Simulation summary

A surface Ti atom (bonded to 4 O, and to 2 F of the adsorbate; 1.7 Å below the adsorbate-free surface's top heavy atom) beside reacted NF3 (split into NO (with O from the slab, with no bond to the surface) and 3 × F (on Ti)) on hydroxylated anatase TiO₂ (001) facet with 4.7 singly coordinated OH groups per nm² (coverage 0.78 per nm²) was studied in PBEsol ΔSCF on r2SCAN+rVV10 geometries (remark: its lab check passed, but had no case like this; the real surface's full reconstruction is left out; other products may be lower; less sure, as electrons probably drifted into a level that the hole pulls down; less sure for a transition metal in a compound), where its XPS chemical shift of Ti 2p3/2 from the substrate component equals 0.44 eV.